Calculated properties

r2SCAN run on Sn4GaMg3Sr2 (P-4m2), neutral tin vacancy (site 3 of 3), 30-atom cell finished: mean radial shift ⟨Δr⟩ of the defect's first neighbours (negative if inward) = -0.567 Å, largest displacement magnitude among host-lattice atoms = 1.251 Å
HSE06 run on MnCrSb2O8(100) surface (Cmmm), 9.6 Å film (remark: not the ground state; doubtful: it includes the strain energy of another functional's geometry) finished: surface energy σ = 2.11 J/m2
PET-OMat-S (machine-learned potential) run on CrMoW2C4 (P-62m) finished: C44 = 242.4 GPa, Γ-point frequency of the computational cell's topmost phonon branch = 725.0 cm⁻¹, Poisson's ratio (Hill) = 0.234, longitudinal acoustic velocity (polycrystalline average) = 7.421 km s⁻¹, aggregate shear-wave velocity VS = 4.375 km s⁻¹, θD^el = 669.0 K
r2SCAN+rVV10 run on GaFeCsF6 (P312) finished: net spin moment = 0.44 μ_B/atom
PBEsol+DMFT run on MnAl5 (P-62m) finished: maximum dynamically screened moment of a d shell in the paramagnetic state = 0.401 μB, largest instantaneous d-shell moment m_inst = 2.045 μB
LDA run on Cu2RuW (P4/mmm) finished: average DOS within approximately ±0.4 eV of the Fermi level = 0.723 states/eV per atom
vdW-DF2 run on SnAsTe3 (R3m) (remark: doubtful: it includes the strain energy of another functional's geometry) finished: formation energy = 0.06 eV atom⁻¹
HSE06 run on Al5In2P2As5 (Cm), neutral phosphorus vacancy (next to 4 Al), 42-atom cell (remark: doubtful: the run may have ended in a false, metastable or unconverged electronic or spin state) finished: calculated maximum gap around the Fermi energy = 0.811 eV, calculated HOMO-LUMO gap = 0.000 eV, total magnetic moment per cell = 0.500 μB, maximum local spin moment = 0.059 μB
r2SCAN+D3(BJ) run on BiTe2 (C2/m), sheet, 1 layer finished: electron affinity (EA) = 4.14 eV
r2SCAN run on HfSc2B6 (P6/mmm) finished: length of lattice vector a = 5.439 Å, length of lattice vector c = 3.505 Å
r2SCAN run on Y5S6(010) surface (C2/m), 17.3 Å film finished: average DOS within approximately ±0.2 eV of the Fermi level = 0.388 states/eV per atom
HLE17 run on Sr2ZnNSb (P21/m), In substituting for Zn, 1 in 8 finished: calculated maximum gap around the Fermi energy = 0.536 eV, calculated HOMO-LUMO gap = 0.000 eV